Compound & Symmetry & System & Functional & Result \\
\hline
CaAg$_6$Ge$_2$ & P4/mmm & - & r2SCAN meta-GGA & theoretical band gap 0.0 eV \\
Tl$_2$HgUCl$_6$ & P1 & - & r²SCAN+U & theoretical band gap 1.7 eV \\
BaRhBiSb & P4/nmm & 121Sb Mössbauer spectrum & r²SCAN+rVV10 & isomer shift against InSb (Sb) 1.06 mm/s; quadrupole coupling (Sb) 1.00 mm/s; field gradient Vzz (Sb) -2.27 ×10²¹ V/m²; field gradient's asymmetry (Sb) 0.00 \\
ZrPt$_2$Zn$_2$ & I4/mmm & - & r2SCAN meta-GGA & reflectance (450 nm) 46 %; reflectance (550 nm) 52 %; reflectance (633 nm) 52 %; reflectance (650 nm) 52 % \\
Mg$_2$Nb$_2$O$_7$ & P$\bar{1}$ & - & r²SCAN shifted to the HSE06 gap & refractive index at long wavelengths 1.95; electronic permittivity 3.80; refractive index at 589 nm 1.99; birefringence at long wavelengths 0.069; birefringence at 589 nm 0.072; Abbe number 33 \\
GaSiTe3 & P-31m & - & r²SCAN + spin-orbit coupling & valence spin splitting 0.00 meV; valence spin splitting coefficient α 0.00 eV Å; conduction spin splitting 0.00 meV; conduction spin splitting coefficient α 0.00 eV Å \\
BiNi$_2$Te$_2$ & P6$_3$/mmc & - & r²SCAN+rVV10 & wavelength (dip in reflectance) 520 nm; reflectance (dip in reflectance) 53 % \\
FeNi$_3$ & P$\bar{6}$m2 & - & r2SCAN meta-GGA & permittivity at 633 nm (ε1) -13; permittivity at 633 nm (ε2) 24 \\
NaIn$_5$S$_8$ & F$\bar{4}$3m & - & r²SCAN shifted to the HSE06 gap & refractive index at long wavelengths 2.48; electronic permittivity 6.15; refractive index at 589 nm 2.76; onset of direct absorption at 1 per μm 2.09 eV; theoretical onset above band gap 0.73 eV; onset of direct absorption at 10 per μm 2.99 eV \\
Ca$_3$Ir$_2$Si$_3$ & Pnma & - & r2SCAN meta-GGA & energy of formation -0.8 eV/atom \\
Co$_5$Zn$_2$SiB$_2$ & P4/mbm & - & r2SCAN meta-GGA & colour CIELAB (L*) 75; colour CIELAB (a*) 4; colour CIELAB (b*) 8; colour CIELAB (C*) 9 \\
ordered ScIn$_{0.5}$Al$_{0.5}$ & Cmmm & - & r2SCAN meta-GGA & electrons per atom (filled shells, Sc 3d) 1.9; band centre from the Fermi level (filled shells, Sc 3d) -1.52 eV; electrons per atom (filled shells, In 5s) 1.1; band centre from the Fermi level (filled shells, In 5s) -6.14 eV; electrons per atom (filled shells, In 5p) 2.5; band centre from the Fermi level (filled shells, In 5p) -2.68 eV \\
Hg5Te4S & R3m & - & r²SCAN+rVV10 & interband ε2 (3 eV) 7.3; interband ε2 (5 eV) 7.7 \\
K$_4$NaNi$_3$F$_{12}$ & Im$\bar{3}$m & - & r²SCAN+U & mean Bader charge (K) 0.90 e; mean Bader charge (Na) 0.90 e; mean Bader charge (Ni) 1.57 e; mean Bader charge (F) -0.77 e \\
La$_2$Ni$_3$Sb$_4$ & P$\bar{4}$m2 & - & r2SCAN meta-GGA & theoretical band gap with spin-orbit coupling 0.00 eV \\
Zr$_2$AuGa$_2$ & C2/m & - & r2SCAN meta-GGA & energy of formation -0.7 eV/atom \\
Mg$_2$Pd$_8$Sb & C2/m & - & r2SCAN meta-GGA & interband ε2 (3 eV) 9.8; interband ε2 (5 eV) 5.7 \\
BiCu$_2$O$_2$(AsO$_4$) & Pnma & - & r2SCAN meta-GGA & elastic constant (C44) 29.2 GPa; elastic constant (C55) 44.6 GPa; elastic constant (C66) 33.2 GPa \\
LaCe2UO8 & Pmmm & - & HSE06 hybrid DFT & theoretical band gap 2.2 eV \\
BaPt$_2$As & I$\bar{4}$2d & - & r²SCAN+rVV10 & nearest neighbours (Pt–As) 2.41 Å; nearest neighbours (Ba–Pt) 3.44 Å \\
Ba2LaGaSe5 & Cmc21 & - & r²SCAN+rVV10 & electrons per atom (filled shells, Ba 5p) 6.0; band centre from the valence band top (filled shells, Ba 5p) -12.09 eV; electrons per atom (filled shells, La 5d) 1.8; electrons per atom (filled shells, La 4f) 0.2; band centre from the valence band top (filled shells, La 4f) -0.86 eV; electrons per atom (filled shells, Ga 4s) 1.1 \\
Sc2Pt2Bi & P4/mbm & - & r2SCAN meta-GGA & plasma frequency 5.01 eV; rms Fermi velocity 6.43 ×10⁵ m/s; resistivity times mean free path 13.8 ×10⁻¹⁶ Ω m²; lowest plasma frequency 3.40 eV; highest plasma frequency 7.21 eV; resistivity times mean free path along best axis 7.27 ×10⁻¹⁶ Ω m² \\
Ca3Mg7Zn2 & R-3m & - & r2SCAN meta-GGA & resistivity times mean free path along worst axis 16.6 ×10⁻¹⁶ Ω m² \\
Hf$_5$Sb & C2/m & - & r2SCAN meta-GGA & volume 22 Å³/atom \\